| Compound | Symmetry | System | Theory | ΔEf [eV/atom] |
|---|---|---|---|---|
| Ge12Sb6NTe24 | Cm, #8 | spin-paired calculation | r2SCAN+rVV10 | 0.02 |
| Mn7F16 | C2/m | - | r2SCAN+U | -2.88 |
| GdSb2O4I | P21/c, #14 | - | r2SCAN | -2.06 |
| K3GdBr3Cl3 | P21 | - | r2SCAN+rVV10 | -2.27 |
| HgY2O4 | C2/m, #12 | - | HSE06 | -2.74 |
| Ca2MgCu2 | C2/c | - | r2SCAN | -0.10 |
| BaGeSi3O9 | Ama2, #40 | - | r2SCAN | -2.83 |
| Ti3Ca2O8 | C2/m, #12 | - | r2SCAN | -3.43 |